DFT results

[r²SCAN+rVV10 with HSE06 band edges] ordered Mg0.75Zn0.25Se (P-43m, no. 215), lithium substituting for magnesium, in the growth environment that most promotes this defect (remark: further charges may be stable): formation energy at the VBM for charge state +1 = 1.25 eV, formation energy at the VBM for charge state 0 = 0.99 eV, formation energy at the VBM for charge state -1 = 1.88 eV
[r²SCAN+rVV10] Mg2Cd2Te3Se (101) surface (C2, no. 5), outermost layer Mg2Cd2Te3Se, subsurface Mg2Cd2Te3Se, from the bulk band edges: ionization energy = 5.90 eV
[DD-RSH-CAM] ordered Ga0.25Al1.75O3 (R-3, no. 148), magnesium substituting for gallium (remark: further charges may be stable): full width at half maximum of the emission band at 300 K for electron capture at charge 0 = 0.89 eV
[r²SCAN+rVV10] BaMg2Bi2 (P-3m1, no. 164), small hole polaron (remark: no self-trapped carrier was found): E_trap = 0.00 eV
[HSE06 hybrid DFT] CdSiAsP (001) surface (I212121, no. 24), outermost layer a half-occupied layer of As, subsurface CdSi, from the bulk band edges: ionization energy = 5.77 eV
[HSE06 hybrid DFT] ordered Hf0.5Zr0.5O2 (Pc, no. 7), fluorine-silicon pair (F(O)–Si(Hf)), alloy in an ordered configuration: M_tot (q = +1) = 0 μ_B, M_tot (q = -1) = 0 μ_B
[r²SCAN+rVV10] Sb2SeS2 (R-3m, no. 166): energy of exfoliation = 17.9 meV Å⁻², exfoliation energy per atom = 48 meV per atom, monolayer IP = 6.00 eV
[r²SCAN+U+rVV10] Rb2WCl6 (001) surface (C2/m, no. 12), outermost layer RbCl3, subsurface W, from the bulk band edges: EA = 4.38 eV